Calculated properties

According to PET-OMat-S (machine-learned potential), W2MoSnC4 (P3m1) has a bulk modulus of 187 GPa.
According to PET-MAD-S 1.6 (machine-learned potential), Ta2Nb3WC4 (Pm) has a bulk modulus of 241 GPa.
According to MS2, WMoRhAg (No. 47) has a density of states within about 0.2 eV of the Fermi level of 0.895 states/eV per atom and a mean Fermi velocity of 3.429 10⁵ m/s.
At the LDA level, GeSb2SeTe3 (No. 160) (remark: without LO-TO splitting) shows a top optical phonon of 185 cm⁻¹.
According to GW (G0W0 from r2SCAN), β-ZrMo2O8 (-2% uniaxial strain along [100]) has a computed smallest direct gap of 4.716 eV.
According to r²SCAN, AuAlS2 (I4/mcm) has a density of 6.135 g/cm³, a mean distance to the nearest neighbour of 2.376 Å, a lattice constant a of 7.204 Å, a lattice constant c of 6.009 Å and a mean distance from the Au site to its 6 nearest neighbours of 2.790 Å.
According to r²SCAN, Si2GeAl (No. 8) has a resistivity at 300 K of 16.2 μΩ cm.
According to WC, LiTlCl2 (Cmcm) has a computed band gap of 3.18 eV.